DFT results

Within r2SCAN+rVV10//rev-vdW-DF2, the reaction AlH3(N(CH3)3)* → AlH2(N(CH3)3)* + H* on Al/Ir-terminated IrAl(110) precovered with 15.6 Ir per nm² (supercell area of 1.02 nm²) (remark: the same calculation in rev-vdW-DF2 missed its lab check on clean surfaces' barriers; the clean surface's value is doubtful) is found to have a ΔE<sub>TS</sub> relative to the clean surface (gas-phase reference for both) of -0.46 eV.
an MFM capacitor at V = 0 (film: Pca21 Hf<sub>0.5</sub>Zr<sub>0.5</sub>O<sub>2</sub> (001), both electrodes: Mo (110)) (8 cation layers, chemically ordered alloy, body-centered cubic Mo strained into lattice match with the film, sharp-interface monodomain model, P relative to Fm-3m fluorite, top-interface N excess of 1/2 per terminating cation, polarized from bottom to top) was studied in PBEsol on r2SCAN+rVV10 geometries (remark: not checked against measurements), where its Φ<sub>n</sub>(top interface) − Φ<sub>n</sub>(stoichiometric top interface) equals 0.21 eV.
Within harmonic transition-state theory on optB88-vdW//rev-vdW-DF2, the reaction cyclo[CCH2CH2CHCHCH2CH2CH]* → cyclo[CCCH2CH2CHCHCH2CH2]* + H* on Ir(100) (remark: the same calculation in rev-vdW-DF2 missed its lab check on barriers) is found to have a 200 °C forward rate constant, log10(k/s⁻¹) of 12.2, a 300 °C forward rate constant, log10(k/s⁻¹) of 12.4, a 400 °C forward rate constant, log10(k/s⁻¹) of 12.5 and a log10 of the reverse rate coefficient in s⁻¹ per surface site at 300 °C, for unit coverages of the reacting species of 5.3.
An O atom (bonded to 2 Ga and 1 Zn at 1.83 to 1.99 Å) (the lower in coupling of 2 such) in non-crystalline Ga-Zn oxide of metal composition Ga:Zn = 2:1 (quenched structure 4, no defects) was studied in r2SCAN meta-GGA (remark: such values missed their lab check; a learned potential made the glass), where its ¹⁷O C_Q equals 4.50 MHz and its electric field gradient asymmetry parameter equals 0.72.